Task: estimate the r2SCAN on r2SCAN+rVV10 geometries result for a surface Ru atom (bonded to 9 Ru, and to O and C of the adsorbate; level with the adsorbate-free surface's top heavy atom; one of 3 alike) beside intact adsorbed tricarbonyl(1,3-cyclohexadiene)ruthenium on clean Ru(0001) (adsorbed at an areal density of 0.99/nm²) (remark: at best metastable, as a reacted form is lower).
Answer: ground-state QTAIM charge of Ru 0.19 e and final-state Bader charge of Ru, including the core-hole charge -0.12 e

Task: estimate the r2SCAN on r2SCAN+rVV10 geometries result for a surface Ru atom (bonded to 6 Al and 4 Ru, and to C of the adsorbate; 0.1 Å above the adsorbate-free surface's top heavy atom; one of 2 alike) beside intact adsorbed CF2 on clean RuAl(110) (adsorbed at an areal density of 1.00/nm²) (remark: at best metastable, as a reacted form is lower).
Answer: ground-state QTAIM charge of Ru -1.30 e and final-state Bader charge of Ru, including the core-hole charge -1.25 e